DFT results

At the GGA-PBE level, a monoclinic GeSiO4(100) slab in #4 (13.2 Å film) shows a mean nearest-neighbour (NN) spacing of 1.645 Å, a height difference between the highest and lowest nuclei in the film of 10.83 Å and a shortest interatomic distance of 1.545 Å.